DFT results

Q: What does HSE12s give for the (100) surface of TiW2 in I4/mmm (11.0 Å film) (remark: doubtful: it includes the strain energy of another functional's geometry)?
A: The surface formation energy is 3.38 J m⁻².